| formula | symmetry | system | theory | calculated E_gap [eV] |
|---|---|---|---|---|
| trigonal Hg3SSe2 | #156 | -2.4% axial strain in the [11-20] direction | LDA | 0.00 |